Calculated properties

Within HISS, interstitial H near the interface of nitrided SiO2 on 4H-SiC(11-20) (5.3 Å into the 4H-SiC from interface 2, bonded to 1 C + 1 Si at charge +1, bonded to 4 Si at charge -1) (remark: one site in one model; shallow levels aren't counted; its depth differs with its charge) is found to have an equilibrium charge state for E_F = E_VBM of 4H-SiC of 1 e and a q at E_F = E_CBM (4H-SiC) of -1 e.